Computed values

crystal; system; theory; remark; calculated mean energy of the As s in-gap level relative to the valence band maximum [eV]; calculated bottom of the As s level in the gap, above the valence band edge [eV]; calculated top of the As s level in the gap above the valence band edge [eV]; electron filling of the in-gap As s impurity band [%]; As s gap level, fraction on As [%]
beta-Ga2O3 (C2/m) containing 3.2×10²¹ arsenic atoms per cubic centimeter in place of 8.33% of its gallium atoms; neutral dopant in a periodic supercell, site coordinated by 6 O, undoped r2SCAN lattice parameters, C_s site symmetry, without SOC; HSE06 on r2SCAN geometries; not checked against measurements; 2.08; 1.86; 2.22; 100; 31